First-principles data

According to PBE, AlRuBi₂O₆ [P4/mmm] has an electron spin polarization in an energy window around EF of -6.78 % and a highest spin moment of any atom of 0.390 Bohr magnetons. According to r2SCAN, a two-dimensional (2D) nanosheet of VSe₂ has an electron spin polarization in an energy window around EF of 10.79 %. According to PBEsol, Hf2ZrV2Se10 [R3m] has an electron spin polarization in an energy window around EF of 41.81 % and a highest spin moment of any atom of 1.777 Bohr magnetons. At the PBEsol level, Co₃MnLi₄O₈ [R-3m] (-2% biaxial strain in the (0001) plane) (remark: doubtful: the average over energy may be far from the value at the Fermi level itself, and can even change the other way) shows an electron spin polarization in an energy window around EF of -65.13 %. According to LDA, L12 FeNi₃ [Pm-3m] (+1% uniaxial strain along [001], other dimensions held) has an electron spin polarization in an energy window around EF of -61.90 %, a highest spin moment of any atom of 2.717 Bohr magnetons, a ΔE vs. the undeformed cell of 1.001 meV/atom and a longitudinal stress in uniaxial tension (+) or compression (−) of 3.411 GPa. Experimentally, unstrained Fe0.25Ni0.75 (Pm-3m) has an ordered moment of 3.1 μB (single crystal, for Fe, 300 K, atomically ordered, neutron scattering). At the PBEsol level, VCdO₃ [P4mm] (remark: doubtful) shows an electron spin polarization in an energy window around EF of 43.16 %. According to PBEsol, Al₂PtCo [P3m1] has an electron spin polarization in an energy window around EF of -30.71 %. At the PBE level, RuZrSr₂O₆ [P4/mmm] shows an electron spin polarization in an energy window around EF of -59.10 %. According to PBEsol, Ag₆Mo [Fm-3m] has an electron spin polarization in an energy window around EF of -6.63 %. According to PBE, VPtNa₂O₄ [C2/m] (on the lattice of Na2NiVO4) has an electron spin polarization in an energy window around EF of 42.66 % and a highest spin moment of any atom of 1.305 Bohr magnetons. According to PBE, ThCr2Si2-type Co₂PrSi₂ (+0.8% biaxial strain in the (001) plane) (remark: doubtful) has an electron spin polarization in an energy window around EF of 26.41 %. At the PBE level, Co₂HgO₃ [Cm] (remark: doubtful) shows an electron spin polarization in an energy window around EF of -58.73 %.